| Formula | Space group | Functional | Total (electronic + ionic) dielectric constant |
|---|---|---|---|
| K2NaS3SbSe | Pnma, No. 62 | r²SCAN+rVV10 | 8.1 |
| AsBeGaTe | Pna21, No. 33 | r²SCAN+rVV10 | 11.0 |
| CuO8Ta3 | Ibam, No. 72 | r²SCANh | 38.7 |
| O6UW | P1, No. 1 | r²SCAN+U | 65.7 |
| Ac3Be4O10Sm | P1, No. 1 | DFT-r2SCAN | 24.7 |
| Mg7O24Si8 | C2/m, No. 12 | DFT-r2SCAN | 6.0 |
| Rb2Mg3Te4 | Pm | r²SCAN+rVV10 | 8.7 |
| F6Na2O16SiW4Zn4 | P-1, No. 2 | r²SCANh | 13.1 |
| O7PbTi3 | P21/m, No. 11 | DFT-HSE06 | 48.8 |
| AgGdO6Ti2 | Cmc21, No. 36 | r²SCAN, with HSE06's ε∞ | 49.1 |
| BaO5Pb4 | P4/n, No. 85 | HSEsol | 14.0 |
| ordered Cd0.5Zn0.5Te | I-42d, No. 122 | HSE06+D3 | 9.6 |
| BrO2Ta | P6/mmm, No. 191 | DFT-r2SCAN | 20.8 |
| F20Pb7Sb2 | C2/m, No. 12 | r²SCAN+rVV10 | 30.0 |
| Bi2O12Sr2Ti3Zn | Cm, No. 8 | DFT-r2SCAN | 22.1 |
| AlNaO2 | I-42d, No. 122 | DFT-r2SCAN | 6.5 |